When the reaction CH2OH* → CH2* + OH* on Rh(111) is calculated with optB88-vdW//rev-vdW-DF2 (remark: not checked against measurements), the reaction energy (each species adsorbed separately) is -0.17 eV.
When the reaction Si-H* + SiHCl3 → Si-Cl* + SiH2Cl2 on Si(100)-(2×1):H with one H per dimer atom (1.18 nm² cell) is calculated with rev-vdW-DF2//r2SCAN+rVV10 (remark: not checked against measurements), the reaction energy (from the separated reactants to the adsorbed products) is -0.26 eV, the reaction energy (from the separated reactants to the separated products) is -0.02 eV and the desorption energy of the gaseous product is 0.24 eV.
We ran r2SCAN+rVV10//rev-vdW-DF2 on H transfer from adsorbed CpH to the Si-terminated TaSi2(10-12) surface to leave adsorbed Cp (remark: not checked against measurements) and found that its reaction energy (each species adsorbed separately) is 0.10 eV.
We ran rev-vdW-DF2 on the bond-breaking step that turns adsorbed CH3CHCHC into adsorbed CH3CCHC plus hydrogen adatom on Ni/Si-terminated NiSi(111) (remark: not checked against measurements) and found that its reaction energy (each species adsorbed separately) is -0.41 eV.
When the reaction Co(acac)3* → Co(acac)2* + acac* on Si-terminated CoSi2(111) (acac: acetylacetonate) is calculated with rev-vdW-DF2 (remark: this method puts whole depositions too far uphill), the reaction energy (each species adsorbed separately) is -1.29 eV.
When the reaction Si-CH3 + H2O → Si-OH + CH4 of one molecule with one Si-CH3 bond in organosilicate glass (SiCOH) with CH3/Si = 1 (Si22C22O33H66 model) (at one 1.84 Å bond picked as typical, with the attacked Si bonded to 3 O and 1 C, and the leaving C to 3 H and 1 Si at angles of 111°, 111° and 111° to the bond) is calculated with r2SCAN+rVV10 (remark: this method missed its lab check on reaction energies; the glass is a bond-switching model), the reaction energy (from the free gas and the empty glass, with the by-product removed to the gas, negative if favourable) is -1.21 eV.
We ran optB88-vdW//r2SCAN+rVV10 on the reaction HfCp(NMe2)3 → C11H22HfN3* + H* (by C-H scission; HfCp(NMe2)3 = (cyclopentadienyl)tris(dimethylamido)hafnium) on Ru(0001), with a full layer of H in fcc hollows (1.01 nm² cell) (remark: not checked against measurements) and found that its reaction energy (from the separated reactants to the adsorbed products, with the surface annealed) is -0.17 eV.
When the reaction chd* → cyclo[CH2CHCHCHCHCH]* + H* on Al-terminated RuAl(100) (chd: 1,3-cyclohexadiene) is calculated with RPBE//rev-vdW-DF2 (remark: not checked against measurements), the reaction energy (each species adsorbed separately) is 0.17 eV.